Compound	Space group	System	Theory	Remark	Result	experiment
monazite-type strontium selenate	-	Y_Sr defect, in equilibrium with the phases into which the crystal would decompose	r2SCAN with HSE06 band edges	-	formation energy at the VBM for charge state +1 -2.38 eV; formation energy at the VBM for charge state 0 2.09 eV; formation energy at the VBM for charge state -1 6.24 eV	-
HfPdSb	Pnma	dilute La solute	r²SCAN	it replaces Hf	ΔH_sol at saturation 0.80 eV; solute relaxation volume 14.9 Å³ per solute atom	-
2H-tungsten diselenide	-	As_W defect	DD-RSH-CAM	further charges may be stable	(0/-) thermodynamic transition level above the valence band edge 0.58 eV; (0/-) thermodynamic transition level below the conduction band edge 0.94 eV	-
monoclinic Ca3ZrSi2O9	P21/c, monoclinic	V_Ca defect, site 4e at 0.36 0.08 0.39, in the growth that favours it most	r2SCAN with HSE06 band edges	-	formation energy with the Fermi level at midgap 0.62 eV	-
hexagonal BTO	P63/mmc, hexagonal	(10-10) slab, top layer 2 O, then Ba2Ti2O2, from the bulk band edges	r²SCAN	-	conduction band minimum below the vacuum level 2.61 eV	BaTiO3 (P4mm): electron affinity = 3.82 eV
rutile germania	P42/mnm, tetragonal	nearest-neighbor V_Ge–V_O pair	r²SCAN	the host may rearrange around v_Ge–v_O(+1); v_Ge–v_O can rearrange into a lower defect; the host may rearrange around v_Ge(-1); v_Ge can rearrange into a lower defect	Eb for V_Ge[-] + V_O[2+] → (V_Ge–V_O)[+] (> 0 is attractive) 2.94 eV	-
PbxCr1−xTe (x = 0.867)	Fm-3m, cubic	chemically disordered alloy	r2SCAN+rVV10	-	cell volume per atom 32.8 Å³ per atom	-
rhombohedral YScMg2Ag4	R-3m, rhombohedral	(01-18) slab, top layer YScMg2Ag4, then YScMg2Ag4	r²SCAN	-	half the trace of the surface stress tensor (tensile positive) 0.8 N/m	-
Pt2.25Sc0.75In	Pm-3m	random alloy	r²SCAN	The cell didn't keep the structure that is given, since its atoms moved up to 1.0 Å from their sites and it was strained by 8%, so its values are those of a distorted form	cell volume per atom 17.5 Å³ per atom	-
triclinic ordered Hf0.5Zr0.5O2	P-1, triclinic	O_i defect, in the growth that favours it most	r2SCAN with HSE06 band edges	-	formation energy with the Fermi level at midgap 2.06 eV	-
PbTe0.371Se0.629	Fm-3m	random alloy	r2SCAN+rVV10	-	E_form -0.59 eV atom⁻¹	-
hexagonal TbZnSn	P63/mmc, hexagonal	(10-14) slab, top layer Zn, then Sn	r²SCAN	-	surface formation energy 1.07 J/m^2	-